NbReSe₄, 2D sheet | DFT (LDA) | ionization energy 5.6 eV